Relaxed structures from a DFT study of GaEt3 adsorbed on bare rutile TiO2(110)

They can include metastable forms and reference structures, such as a clean host or a free molecule. Learned potentials proposed many of the starting structures, and made any amorphous part.

A slab (C6GaH27O78Ti36, net moment 1 μB), relaxed in r2SCAN+rVV10 with the first 54 atoms held:
148
Lattice="10.9719 0 0 3.3121 10.4601 0 0 0 31" pbc="T T F"
H 0.693 0.504 5
H 3.074 2.247 5
H 5.455 3.991 5
H 7.835 5.734 5
H 10.216 7.477 5
H 12.597 9.221 5
H 6.201 1.511 5.433
O 2.484 1.582 5.391
O 4.865 3.325 5.391
H 8.581 3.255 5.433
H 10.962 4.998 5.433
O 7.245 5.068 5.391
H 2.371 6.741 5.433
O 9.626 6.812 5.391
H 4.751 8.485 5.433
O 12.007 8.555 5.391
H 7.132 10.228 5.433
O 3.415 10.299 5.391
O 6.676 0.872 6.001
O 9.057 2.615 6.001
O 11.438 4.358 6.001
O 2.846 6.102 6.001
O 5.227 7.845 6.001
O 7.608 9.588 6.001
Ti 0 0 7.27
Ti 5.486 0 7.27
O 9.032 0.152 7.27
O 4.321 1.591 7.27
Ti 2.381 1.743 7.27
Ti 7.867 1.743 7.27
O 11.413 1.895 7.27
O 6.701 3.335 7.27
Ti 4.761 3.487 7.27
Ti 10.247 3.487 7.27
O 2.821 3.639 7.27
O 9.082 5.078 7.27
Ti 1.656 5.23 7.27
Ti 7.142 5.23 7.27
O 5.202 5.382 7.27
O 11.463 6.821 7.27
Ti 4.037 6.973 7.27
Ti 9.523 6.973 7.27
O 7.583 7.125 7.27
O 2.871 8.565 7.27
Ti 6.417 8.717 7.27
Ti 11.903 8.717 7.27
O 9.963 8.869 7.27
O 5.252 10.308 7.27
O 6.676 0.872 8.538
O 9.057 2.615 8.538
O 11.438 4.358 8.538
O 2.846 6.102 8.538
O 5.227 7.845 8.538
O 7.608 9.588 8.538
O 2.394 1.735 9.31
O 4.78 3.481 9.31
O 7.161 5.22 9.312
O 9.541 6.961 9.312
O 11.921 8.707 9.312
O 3.329 10.453 9.312
Ti 1.206 0.863 10.476
Ti 3.581 2.62 10.461
Ti 5.977 4.344 10.474
Ti 8.346 6.097 10.478
Ti 5.223 7.828 10.524
Ti 10.737 7.827 10.467
O 9.563 9.413 10.55
Ti 7.632 9.59 10.52
Ti 13.102 9.591 10.472
O 8.631 0.7 10.569
O 4.735 1.023 10.555
O 11.011 2.444 10.559
Ti 9.073 2.613 10.571
O 7.119 2.764 10.575
O 2.43 4.195 10.578
O 9.501 4.508 10.565
O 4.813 5.936 10.551
O 11.89 6.258 10.586
O 7.189 7.677 10.563
O 3.296 8.004 10.551
O 5.676 9.747 10.569
Ti 6.684 0.86 10.702
Ti 11.45 4.351 10.68
Ti 2.861 6.097 10.692
O 2.39 1.758 11.846
O 9.554 6.957 11.848
O 4.775 3.474 11.852
O 7.16 5.209 11.854
O 11.918 8.71 11.859
O 3.314 10.457 11.854
O 5.2 7.827 12.52
O 7.657 9.607 12.546
O 6.658 0.838 12.589
O 9.063 2.606 12.552
O 11.449 4.349 12.575
O 2.886 6.122 12.59
Ti 2.386 1.754 13.634
Ti 4.78 3.471 13.64
Ti 9.54 6.962 13.638
Ti 6.364 8.684 13.638
Ti 11.913 8.716 13.649
Ti 3.325 10.452 13.646
Ti 7.154 5.229 13.651
O 7.609 7.109 13.848
Ti 7.967 1.802 13.863
O 5.258 10.322 13.864
O 9.059 0.117 13.966
O 4.297 1.607 14.001
O 11.457 1.846 14.011
O 6.685 3.351 13.972
Ti 10.28 3.497 14.036
O 2.864 3.605 13.984
O 9.065 5.119 14.012
Ti 1.661 5.223 14.027
O 5.235 5.343 13.975
O 11.458 6.854 13.991
O 2.868 8.6 14.021
O 9.988 8.828 13.998
Ti 8.72 10.388 13.969
Ti 4.019 6.942 14.053
O 9.044 2.594 15.081
O 11.456 4.356 15.119
O 2.875 6.1 15.133
O 5.362 7.881 15.091
O 7.564 9.549 15.118
O 6.67 0.867 15.15
H 6.604 5.559 15.975
H 8.713 7.182 16.347
H 1.532 0.834 16.383
H 3.779 9.882 16.408
Ga 6.588 8.517 16.52
C 6.65 0.98 16.571
H 7.051 1.964 16.836
H 8.021 4.875 16.81
H 5.606 0.93 16.903
C 7.253 5.653 16.856
H 10.388 9.356 16.927
H 11.823 10.406 16.866
C 1.117 0.055 17.025
C 7.836 7.059 16.993
C 10.786 10.336 17.2
H 6.59 5.417 17.692
C 5.528 9.688 17.687
H 0.479 0.558 17.757
H 8.206 7.209 18.012
H 6.215 10.341 18.235
H 10.769 10.425 18.288
H 5.09 9.022 18.439
